Simulation summary

- rhombohedral ordered ZnSe0.2S0.8 (space group R3m): r²SCAN+rVV10 atomic volume 19.9 A^3/atom
- ZnGa7Al8Sb16 (space group P1): HSEsol heat of formation -0.22 eV atom⁻¹
- Lu2MgS4 (space group Fd-3m): hybrid DFT (HSE06) calculated direct gap Eg^dir 2.88 eV, calculated band gap with SOC 2.83 eV
- orthorhombic ZnGaSnSb3 (space group Imm2): r²SCAN+rVV10 crystal density 5.66 g/cm³, energy above the convex hull of competing phases 32 meV atom⁻¹, cohesion energy 2.85 eV atom⁻¹, density of states at the Fermi level 0.00 per eV per atom
- arsenopyrite-type FeAsTe: hybrid DFT (HSE06) calculated direct gap Eg^dir 1.62 eV, calculated band gap with SOC 1.53 eV
- tetragonal Mn5GeB2 (110) (space group I4/mcm), slab: large: DFT (r2SCAN) r²SCAN adsorption energy of N -0.85 eV, r²SCAN adsorption energy of O -1.26 eV, difference in adsorption energies (N minus O) at the r²SCAN level 0.404 eV
- monoclinic Ga24TiGe5O48 (space group P2/m): r²SCANh calculated energy band gap 4.05 eV
- rhombohedral Y3BiO6 (space group R-3), Na_i center: r²SCAN, against HSE06's band edges donor ionisation energy (EC − ED) 1.87 eV, trap depth of the deepest defect level, relative to the nearest band edge 1.87 eV, EA − EV 1.97 eV
- orthorhombic Sc3Ge7 (space group Cmmm): DFT-PBEsol K0 89 GPa
- LaZrN2 (space group R-3m), neutral N vacancy: DFT (r2SCAN) change in net spin moment caused by a single vacancy 0.00 Bohr magnetons
- monoclinic Ag2HgSnTeSe3 (space group Cm), start: HSE06: GW (G0W0@HSE06) calculated energy band gap 0.32 eV
- tetragonal Ta4Nb2W3 (space group I4/mmm): DFT (r2SCAN) K0 226 GPa
- orthorhombic Ta4SiC2 (space group Cmcm): DFT (r2SCAN) heat of formation -0.63 eV atom⁻¹
- tetragonal ZrZn2Sn (110) (space group P4/mmm): DFT (r2SCAN) electron work function 3.98 eV
- orthorhombic W3NiB3 (130) (space group Cmcm): learned potential, on a structure that it relaxed and DFT didn't O adsorption energy from a machine-learned potential (geometry optimized with that potential, not DFT) -1.738 eV
- monoclinic P4O8 (space group C2/c): r²SCAN+rVV10 energy of the self-trapped hole level above the valence band maximum 2.43 eV, stabilisation energy of the self-trapped hole relative to the delocalised hole 0.646 eV